Calculated properties

compound & space group & system & method & remark & result \\
\hline
amorphous As2Se3 & - & reaction As-As + HF → As-F + H-As of one molecule with one As-As bond, at one 2.51 Å bond picked as typical, with the attacked As bonded to 2 Se and 1 As, and the leaving As to 2 Se and 1 As at angles of 94° and 101° to the bond & r2SCAN+rVV10 & a learned potential made the glass & ΔE$_{ZPE}$ (free gas + empty glass → pre-reactive complex) 0.05 eV; ZPE correction to the reaction energy (from the gas-phase molecule and pristine glass) 0.01 eV \\
hydroxylated monoclinic HfO$_{2}$ ($\bar{1}$11) facet with 2.3 terminal OH and 2.3 μ-OH groups per nm² & - & Si atom (in C2H6ClSi; bonded to 2 C and Cl, and to O of the surface) of reacted SiMe2Cl2 (split into C2H6ClSi (on Hf and O) and Cl (on Hf)), coverage 0.76 per nm² & r2SCAN ΔSCF on r2SCAN+rVV10 geometries & not checked against measurements; other products may be lower & core-level Si 2p3/2 binding-energy shift (relative to Si bonded to 2 C and 2 Cl in gaseous SiMe2Cl2) -1.43 eV; initial-state part of the Si 2p3/2 shift (relative to Si bonded to 2 C and 2 Cl in gaseous SiMe2Cl2) -0.43 eV; final-state (screening) part of the Si 2p3/2 shift (relative to Si bonded to 2 C and 2 Cl in gaseous SiMe2Cl2) -1.00 eV \\
α-cristobalite SiO$_{2}$(101) surface with 4.9 single silanol groups per nm² & - & band of the Si-O stretch of O bonded to Hf and Si (mixed with the Hf-O stretch of O bonded to Hf and Si; one mode per cell) at the reacting site after the step O-Hf(OMe)3* + H2S → O-Hf(OMe)2(SH)* + MeOH (earlier: Hf(OMe)4 monomer binds at O-H and loses OMe as MeOH), 1.6 nm² cell & rev-vdW-DF2 & the product may have lower forms & d$_{avg}$ of the bonds involved in the stretching mode 1.612 Å \\
bare NiAl(110) & - & ordered monolayer of the carboxylic acid C8H8O2 (R-COOH → RCOO* + ½ H2, R = benzyl), 4.33 molecules per nm², 2 per cell & optB88-vdW on rev-vdW-DF2 geometries & not checked against measurements & monolayer formation energy per molecule from the uncoated substrate and the vapor (negative values favorable) -2.20 eV \\
α-Al$_{2}$O$_{3}$ & R$\bar{3}$c & H-C pair (H$_{i}$–C$_{O}$), net spin 0 μB at charge +1 and 1 μB at charge 0 & HSE06 & a lower electronic state was found; such values missed their lab check & Franck–Condon shift d$_{FC}$ in charge state +1, from the geometry of charge state 0 1.89 eV; Franck–Condon shift d$_{FC}$ in charge state 0, from the geometry of charge state +1 4.82 eV \\
gaseous In(allyl)Me2 & - & name: (allyl)dimethylindium & PBE0-D3(BJ)//ωB97X-D3(BJ) & not checked against measurements & adiabatic electron affinity 0.51 eV; VDE (anion) 1.17 eV \\
atomic N adsorbed on Mo(110) precovered with 2.3 (EtCp) per nm² & - & 1.75 nm² cell & rev-vdW-DF2 & this method missed its lab check on clean surfaces; the clean surface's cell may differ in width & ΔΔE_ads vs. clean surface (positive = weaker binding) 0.03 eV \\
CoSi$_{2}$(111)/wurtzite AlN(000$\bar{1}$) coincidence interface with Si and N terminations respectively, C on a Si site & - & substituting on the most open Si site, one solute atom per 1.10 nm², matched at 9:13 surface cells, rotated by 13.9°, AlN strained by 0.7% and 0.7% & r2SCAN & not checked against measurements; an idealized interface, with no sites tried inside the AlN; may depend strongly on the coverage & solute binding energy relative to a substitutional site in bulk CoSi$_{2}$, negative if bound 0.17 eV \\
reaction HI* → H* + I* on Ru(0001) precovered with 1.9 (Cp) per nm² & - & 1.59 nm² cell & optB88-vdW//rev-vdW-DF2 & the same calculation in rev-vdW-DF2 missed its lab check on clean surfaces' barriers; the clean surface's value is doubtful; the clean surface's cell may differ in width & E$_{TS}$(covered) − E$_{TS}$(clean), both relative to the gas phase 0.30 eV \\
bare 4H-SiC(11-20) & - & etch step XeF2(g) → F (on 1 Si) + XeF (on 1 C) (XeF2 breaking its Xe-F bond), 1.07 nm² cell & r2SCAN+rVV10 & not checked against measurements & reaction energy from the separated reactants to the product -4.19 eV \\
Ta$_{2}$C & P$\bar{3}$m1 & interstitial O (O$_{i}$), most stable site, O next to 4 Ta & r2SCAN & - & lowest of the three local vibrational mode energies of O (host atoms fixed) 78 meV; O LVM energy (middle of 3 modes, fixed host) 78 meV; energy of the highest of the three local vibrational modes of O in a frozen host lattice 92 meV \\
bulk GaAs (F-43m) in which 3.12% of the gallium sites are occupied by boron (impurity density 6.9×10²⁰ cm⁻³) & - & periodic array of neutral dopants, at the undoped r2SCAN lattice, no spin-orbit coupling & r2SCAN & not checked against measurements & cell volume times rms matrix element of the dopant potential between conduction states separated by 0.96 Å⁻¹ and lying 0.42 eV from the band edge 87 eV Å³ \\
reaction Si2H6* → SiH3SiH2* + H* on Si-terminated MnP-type RhSi(011) (axes b < a < c) precovered with 4.4 CH2CHCH2 per nm² & - & 1.58 nm² cell & RPBE//rev-vdW-DF2 & an adsorbed state may be short-lived; the barrier may be too high, as the path starts above the reactants' lowest state; the layer rearranges into a higher form than its reference, and a lower one may exist; the saddle is mainly another motion than the bond's breaking; the reactant is unbound in this method, so this means little & activation energy from the adsorbed reactant 2.22 eV \\
amorphous ternary oxide containing gallium and zinc in a mole ratio of 1 to 2 & - & O atom (bonded to 2 Ga and 1 Zn; 3.10 Å from the defect) at an O vacancy with one H 3.9 Å away (charge -1; as H on metal; the missing O was bonded to 4 Zn; the metals nearest to the vacant site are Zn at 1.6 Å, Zn at 1.8 Å, Zn at 1.9 Å, Zn at 2.1 Å and Zn at 2.9 Å) & HSE06 on r2SCAN geometries & such values missed their lab check; a learned potential made the glass; it may ionize in a larger cell; metals trap two of the electrons, and in HSE06 such forms are almost never as stable as charge +1 & ¹⁷O quadrupolar coupling constant C_Q 4.44 MHz \\
Ru at the coincidence interface of Cu(111) with two sheets of 2H-MoS2 & - & one solute atom per 1.04 nm², matched at 19:12 surface cells, rotated by 6.6°, MoS2 strained by -0.2% and -0.2% & rev-vdW-DF2 & the same calculation in r2SCAN missed its lab check; an idealized interface, with no sites tried inside the MoS2; includes a transfer of charge that parted faces wouldn't have & Rice-Wang change in work of separation per solute atom, solute on the MoS$_{2}$ fracture surface (negative if embrittling) 3.19 eV \\
the reaction CH3OH* → CH3O* + H* on Si-terminated ZrSi2(021) (axes c < a < b) & - & - & rev-vdW-DF2 & - & TS O···H distance (bond cleavage) 1.28 Å; magnitude of the imaginary vibrational wavenumber at the saddle point, slab kept rigid 1274 cm-1; net charge on the adsorbate at the saddle point (Bader partitioning) -0.43 e; zero-point vibrational energy correction to the forward reaction barrier -0.19 eV \\
gaseous Ti(OEt)4 & - & name: tetraethoxotitanium & G0W0@ωB97X-D3(BJ)//ωB97X-D3(BJ) & not checked against measurements & ionisation energy of occupied level 1, counted from the highest, degenerate levels grouped 9.7 eV; ionisation energy of occupied level 2, counted from the highest, degenerate levels grouped 10.0 eV; ionisation energy of occupied level 3, counted from the highest, degenerate levels grouped 10.5 eV; ionisation energy of occupied level 4, counted from the highest, degenerate levels grouped 11.0 eV; ionisation energy of occupied level 5, counted from the highest, degenerate levels grouped 13.2 eV; ionisation energy of occupied level 6, counted from the highest, degenerate levels grouped 13.5 eV \\
amorphous ternary oxide containing gallium and zinc in a mole ratio of 5 to 1 & - & Ga atom (bonded to 4 O at 1.81 to 1.86 Å), defect-free, quenched sample 7 & r2SCAN with semicore states & such values missed their lab check; a learned potential made the glass & ⁷¹Ga C_Q 9.9 MHz \\
amorphous Si$_{3}$N$_{4}$ functionalized with NH$_{2}$ (4.3/nm²) and NH (4.3/nm²) & - & etch step (*N)2(*NH)Si(NH2) + HF(g) → (*N)(*NH)SiF(NH2) + *NH (HF breaking the Si-N back bond (to *N)), at the Si that starts bonded to N at 1.71, N at 1.71, N at 1.81 and N at 1.85 Å, whose 1.85 Å bond breaks, 1.16 nm² cell & r2SCAN+rVV10 & not checked against measurements; its edge-sharing tetrahedra may be unusually reactive; one patch of a glass that a learned potential made; one site of one small amorphous model; the surface is metastable, as it has a lower form & reaction energy from separated reactants to product -2.28 eV \\
ordered In$_{0.25}$Al$_{0.75}$P & P$\bar{4}$3m & F on the P site (F$_{P}$), an ordered alloy & r2SCAN with HSE06 band edges & - & no-phonon line energy for electron trapping by the defect in charge state +2 1.37 eV; relaxation energy E$_{rel}$ (electron capture, initial charge +2) 0.49 eV; ⟨ħω⟩ (e⁻ capture, initial q = +2) 18 meV; Huang–Rhys factor (lower bound) for electron capture in the +2 charge state 26.7; classical barrier height E$_{b}$ for radiationless electron capture at defect charge +2 0.40 eV; spectral width of the emission at T = 300 K (e⁻ capture, initial q = +2) 0.38 eV \\
wurtzite AlN & P63mc & Si on Al's site next to a vacancy of N, charge -1, Cs symmetry, local vibrational mode: the highest of 2, mostly of atoms other than the defect's Si, in a phonon gap & r2SCAN & its lab check passed, but had no case like this & harmonic vibrational frequency shift on substituting ³⁰Si for the defect's ²⁸Si -1.0 cm-1; change in harmonic vibrational frequency upon ¹⁵N labeling of one ¹⁴N located 1.86 Å from the Si of the defect -3.5 cm-1 \\
RuSi & Pm$\bar{3}$m & Mo on the Si site (Mo$_{Si}$), rich limits set by the pure elements or spontaneous vacancies, ignoring other compounds & PBEsol on r2SCAN geometries & not checked against measurements & dissolution energy of Mo from bulk Mo (Ru-rich) 1.91 eV; dissolution energy of Mo from bulk Mo (Si-rich) 2.83 eV \\
clean surface of InGaZnO$_{4}$ in the amorphous phase & - & C atom (bonded to H, 2 C and Pt; one of 3 alike) of intact adsorbed Pt(MeCp)Me3, coverage 0.86 per nm² & PBEsol ΔSCF on r2SCAN+rVV10 geometries & not checked against measurements; one small patch, and a learned potential made the glass & core-level C 1s binding-energy shift (relative to C bonded to H, 2 C and Pt in gaseous Pt(MeCp)Me3, a mean over 3 such atoms) 0.56 eV \\
In-Ga-Zn oxide (amorphous, 3:1:2 metal atomic ratio) & - & In atom (bonded to 5 O; to 6 O without the defect; 2.65 Å from the defect) at an O vacancy (charge 0; the missing O was bonded to 4 In; nearest metals In at 2.0 Å, In at 2.1 Å, In at 2.2 Å, In at 2.6 Å and Ga at 3.5 Å) & r2SCAN & such values missed their lab check, which had only other elements; a learned potential made the glass; includes a lasting rearrangement of the glass & indium-115 quadrupolar coupling C_Q 233 MHz; electric field gradient asymmetry parameter 0.24 \\